Crystal; System; Functional; Remark; min. Ru-Al bond distance [angstrom]; Longest Ru–Al bond [angstrom]; d_min(Ru–Ru) [angstrom]; Longest Ru–Ru bond length [angstrom]; d(Ru–N_ads) [angstrom]; d(Ru–O_ads) [angstrom]
clean RuAl(110) slab; "surface Ru atom (bonded to 6 Al and 4 Ru, and to N and O of the adsorbate; level with the adsorbate-free surface's top heavy atom) beside reacted NO (split into N (on Al and Ru) and O (on Al and Ru)), surface concentration Γ = 1.00 nm⁻²"; r²SCAN+rVV10; other products may be lower; 2.57; 2.70; 2.89; 3.00; 1.87; 2.47